HSE gives tricalcium tungstate in C2/m, No. 12 (uniaxially strained by +3% along [100]) a calculated minimum vertical band gap of 4.555 eV.
Hartree-Fock gives ordered CdS0.25Se0.75 in Pmn2_1, No. 31 (at p = 6 GPa) a calculated minimum vertical band gap of 7.875 eV.
optB88-vdW gives Ba4SeS2Te in Pmmm, No. 47 a calculated minimum vertical band gap of 1.867 eV.
DD-r2SCANH predicts that CdRb2Cs2P2 in R-3m, No. 166 (at the lattice parameters of Cs2K2CdP2) has a calculated minimum vertical band gap of 2.132 eV.
r²SCAN predicts that TeS in P1, No. 1 (remark: doubtful: it relaxed to a cell whose proportions differ from the given one's by over 8%) has a calculated minimum vertical band gap of 1.404 eV.
LDA+SOC gives RbFr2H3 in I4/mmm, No. 139 a calculated minimum vertical band gap of 1.599 eV.
HSE predicts that CsTiO6I in P312 has a calculated minimum vertical band gap of 3.665 eV.
HSE gives ordered Hf0.25Zr0.75O2 in C222, No. 21 a calculated minimum vertical band gap of 5.693 eV.